Ge3Ir2Te3 (space group R-3) by G0W0 with spin-orbit coupling → calculated band gap 1.34 eV
Fe3CoSi4 (space group R3, No. 146) by r2SCAN → density 6.52 g/cm³, energy above competing phases -2 meV/atom, cohesive energy 5.01 eV/atom, states at Fermi level 0.40 per eV per atom